Computed values

Task: estimate the HISS result for CuAg$_{2}$Mo$_{2}$ [No. 107].
Answer: density of electronic states g(E) within roughly 0.2 eV on either side of the Fermi level 0.539 states/eV per atom

Task: estimate the r2SCAN+D3(BJ) result for RhAsSe [No. 198] (under 20 GPa pressure).
Answer: static k value 20.4

Task: estimate the rev-vdW-DF2 result for arsenic oxychloride [No. 129].
Answer: volume 15.8 Å³ per atom

Q: What does HSE06+D3(BJ) give for AlSCl [R3m]?
A: The computed minimum direct band gap is 5.211 eV.

Task: estimate the rVV10 result for HfZrSnS6 [R3] (using the HfTiSnS6 cell parameters).
Answer: lowest optical-branch frequency at the BZ center (negative for an imaginary mode) 42.45 1/cm

Q: What does HISS give for Ga$_{3}$AsSb$_{2}$ [No. 119]?
A: The computed band-gap energy is 0.94 eV.

Task: estimate the PBEsol+U result for SnTiLi$_{4}$N$_{4}$ [No. 12].
Answer: m$_{h}$* (harmonic average over directions) 0.607 m_0, shear modulus (VRH average) 102.8 GPa, aggregate Young's modulus Y (VRH) 242.7 GPa, Γ-point frequency of the computational cell's topmost phonon branch 632.0 1/cm, Poisson's ratio (Voigt–Reuss–Hill average) 0.180 and speed of sound (longitudinal, polycrystalline) 7.724 km/s

Task: estimate the PET-OMAD-S (machine-learned potential) result for Au$_{4}$Sc$_{2}$YLaSi$_{4}$ [No. 12].
Answer: volume 19.3 Å³ per atom

Task: estimate the DFT (PBEsol) result for Cu$_{5}$Sb [No. 12].
Answer: ΔH$_{f}$ 0.08 eV per atom

Task: estimate the DFT (r2SCAN) result for LaNi2PC [Cmcm] (on the lattice of LaNi2PN).
Answer: density of electronic states g(E) within roughly 0.2 eV on either side of the Fermi level 0.674 states/eV per atom

Q: What does HISS give for Sr2CaSbCl3 [P4/mmm]?
A: The computed band-gap energy is 2.71 eV.

Q: What does r2SCAN+D3(BJ) give for SrOF [No. 12] (same cell size and shape as CaOF)?
A: The static k value is 5.4.

Task: estimate the DFT (PBEsol) result for RuFrCl$_{4}$F$_{2}$ [No. 2] (remark: not the ground state; doubtful).
Answer: lattice parameter along the a axis 5.783 Å and length of lattice vector b 6.227 Å

Q: What does mBEEF give for GeNb2GaSb2 [P-4m2]?
A: The ΔH$_{f}$ is -0.40 eV per atom.

Task: estimate the DFT (PBEsol) result for BeZnSe$_{2}$ [No. 122].
Answer: ΔH$_{f}$ -0.72 eV per atom

Q: What does HSE06+D3(BJ) give for nitrous oxide [No. 62]?
A: The computed band-gap energy is 7.76 eV.